Calculated properties

With HSE06@PBE, we obtain for Sb2STe2 [Cm] a theoretical smallest direct gap of 0.564 eV. Calculations on scandium nitride [#194] with GLLB-SC yield a hole mass (harmonic mean over directions) of 0.447 m_e.